DFT results

reaction TiCpCl3(g) + 7/6 Si3H8(g) → TiSi2(s) + 3/2 SiCl2(g) + 5/2 C2H2(g) + 14/3 H2(g)
functional: optB88-vdW//rev-vdW-DF2
remark: this method missed its lab check, putting depositions too far uphill
electronic reaction energy ΔE_r: 7.88 eV
Gibbs reaction energy at 200 °C, all gases at 1 bar each: 3.38 eV
Gibbs reaction energy at 300 °C, all gases at 1 bar each: 2.55 eV
Gibbs reaction energy at 400 °C, all gases at 1 bar each: 1.72 eV

Ge(111), with one H on each top Ge atom, etch step (*Ge)3GeH + NF2(g) → (*Ge)3Ge• + NHF2(g) (NF2• taking H), 1.25 nm² cell
functional: HSE06-D3(BJ)//r2SCAN+rVV10
remark: its k-points omit Γ, so the gap may be too wide
bottom of the slab's unoccupied states relative to vacuum at the end of the step, with any evolved gas removed: -3.98 eV

Ta-site La in amorphous Ta₄₀W₃₅Si₂₅, averaged over sites
functional: PBEsol on r2SCAN geometries
remark: not checked against measurements; a learned potential made the glass; only 2 sites gave a value
E_sub (vs. bulk La and bulk Ta): 2.73 eV

clean (100) surface of silicon with p(2×2) ordering of buckled dimers, N atom (in C6H18N3Ti; bonded to 2 C and Ti; one of 2 alike) of the adsorbed product of the step Ti(NMe2)4 → Ti(NMe2)3* + NMe2*, adsorbed at a surface density of 0.85 × 10¹⁴ per cm²
functional: PBEsol ΔSCF on r2SCAN+rVV10 geometries
remark: not checked against measurements; the product may have lower forms
N 1s binding energy shift relative to N bonded to 2 C and Ti in gas-phase TDMAT: 0.60 eV